DFT results

Calculations on Zr2TiWSi8 [C222] with GGA-PBE yield a volumetric mass density of 5.814 g cm⁻³, an avg. NN distance r$_{NN}$ of 2.581 Å, a unit cell dimension a of 8.470 Å, a b-axis lattice constant of 8.756 Å, a c-axis lattice parameter of 4.920 Å and an average distance from Zr to its 14 nearest neighbors of 2.906 Å. Calculations on a neutral cadmium vacancy (V$_{Cd}$) (4-fold site) in Cd$_2$AsI [#160] (28-site supercell, all Δμ = 0 relative to the elemental phases) with LAK (remark: doubtful: it includes the strain energy of another functional's geometry) yield an E$_{form}$ of 0.68 eV.